Calculated properties

Formula  Space group  Case  Theory  Remark  Formation enthalpy [eV]
orthorhombic Sc3PtC  Imma  neutral Pt antisite on the Sc site (15-fold site), 30-atom supercell, referenced to the pure elements  DFT (r2SCAN)  -  0.1
monoclinic Mg4Ni5Sn6  Cm  neutral Mg vacancy (site 4 of 4), 45-atom supercell, referenced to the pure elements  DFT (r2SCAN)  -  2.1
monoclinic PdNb2Se6  C2/m  neutral Se vacancy (site 2 of 3), 27-atom supercell, referenced to the pure elements  SevenNet-l3i5 (machine-learned potential)  doubtful: it includes the strain energy of another functional's geometry  1.4
rhombohedral Hf7C3  R-3m  neutral Hf vacancy (site 2 of 4), hafnium-rich, 30 atoms/cell  r2SCAN+SOC  doubtful: it includes the strain energy of another functional's geometry  7.6